heavily Pb-doped In2O3 (Ia-3) with 1.56% substitution on the In sublattice (4.8×10²⁰ cm⁻³) (neutral impurity under periodic boundary conditions, site surrounded by 6 O, site-symmetry group 2, cell held at the undoped r2SCAN lattice, without spin-orbit coupling) was studied in LAK on r2SCAN geometries (remark: not checked against measurements; another form is close in energy, and other methods may prefer it; the mass is rough, as the band is strongly mixed), where its carrier group velocity at the Fermi surface divided by that of the pristine host band, corrected for the array's zone folding equals 0.73.
3C-SiC (F-43m) with Pb on 6.25% of the C sites (3.0×10²¹ cm⁻³) (periodic array of neutral dopants, at the undoped r2SCAN lattice, no spin-orbit coupling) was studied in LAK on r2SCAN geometries (remark: not checked against measurements; the doped cell is a semimetal), where its conduction band velocity normalized to the undoped band's at the level one electron per dopant would reach (corrected for the dopant array's band folding) equals 1.05, its Bloch spectral weight of the unfolded CB where EF would lie if each dopant donated one electron equals 66 %, its Pb contribution to the conduction band at the energy reached by filling it with one electron per dopant equals 11 % and its wavefunction weight of the undoped conduction band on the replaced atom, at the nominal Fermi level for one electron per impurity atom equals 1.4 %.